Q: What does r2SCAN+rVV10 give for Sn substituting for Hf in ε-HfH2 [I4/mmm] (1 in 16) (remark: doubtful: it includes the strain energy of another functional's geometry)?
A: The substitution energy is 4.49 eV.

Task: estimate the MACE-MPA-0 (machine-learned potential) result for C substituting for N (site 4 of 4) in AlBN2 [R3m] (1 in 16).
Answer: substitution energy 2.27 eV